DFT results

Within DFT (r2SCAN), Ta54P (P4/mmm) (no spin) is found to have a volumetric mass density of 16.37 g/cc, an E$_{coh}$ of 7.87 eV/atom and a density of states at the Fermi level of 1.126 per eV per atom.
Within the study of doping limits (r2SCAN, against HSE06's band edges), double perovskite Ba$_2$YSbO$_6$ (Fm$\bar{3}$m) is found to have an E$_C$ − E$_F$ at the n-type doping limit of 1.68 eV and a p-type dopability limit above the valence band edge of 0.78 eV.
Within DFT (r2SCAN), the (10$\bar{1}$0) face of intermetallic GdHg$_5$ (P$\bar{6}$2m) is found to have a surface formation energy of 0.50 J m-2.
Within DFT (r2SCAN), monoclinic nickel diphosphide is found to have a volumetric mass density of 4.55 g/cc, an energy relative to competing phases of 20 meV per atom and an E$_{coh}$ of 4.22 eV/atom. As measured, it has a density of 4.62 g/cm³.